formula; system; method; remark; result
the reaction cyclo[C(CH2CH3)(SiI2)CHCHCHCH]* → (EtCp)* + SiI2* on Ni/Si-terminated NiSi(010) (axes b < a < c); -; rev-vdW-DF2; "this method missed its lab check; a lower path, on which other bonds change too, may exist; only an estimate, as no saddle converged"; activation energy from the adsorbed reactant 1.25 eV
BAs (F-43m) at a substitutional Si doping level of 5.7×10²⁰ cm⁻³ (As-site dopant fraction x = 1.56%); periodic neutral impurities, r2SCAN lattice of the undoped host, spin-orbit coupling neglected; r2SCAN; not checked against measurements; Fermi level position below the valence band maximum of the undoped host at the same hole concentration with a jellium background 0.252 eV